Calculations on Sr6RuIr2O12 in C2/m, no. 12 with r2SCAN yield a formation energy per atom of -2.24 eV atom⁻¹.